With HISS, we obtain for ramsdellite titanium dioxide (pressurized to 10 GPa) a lowest zone-centre optic mode frequency (negative when imaginary) of 95.70 cm^-1.
Calculations on Mg2AsN3 [Cmc21] with DFT-PBEsol yield a transverse acoustic velocity vT in polycrystalline form of 4.300 km/s and an elastic-constant Debye temperature TD of 621.9 K.